Calculated properties

RuAl(110) (clean surface), surface Ru atom (bonded to 6 Al and 4 Ru, and to Cl of the adsorbate; 0.1 Å above the adsorbate-free surface's top heavy atom; one of 2 alike) beside reacted AlMe2Cl (split into C2H6Al (on Ru) and Cl (on Al and Ru)), surface concentration Γ = 1.00 nm⁻² / r2SCAN ΔSCF on r2SCAN+rVV10 geometries (remark: its lab check passed, but had no case like this; other products may be lower) / ruthenium 3d5/2 core-electron binding energy shift (ΔCEBE) from the same level in the substrate: -0.05 eV / Ru 3d5/2 BE shift from the substrate line (initial-state part only): 0.09 eV / ΔBE_final(Ru 3d5/2) vs. substrate peak: -0.14 eV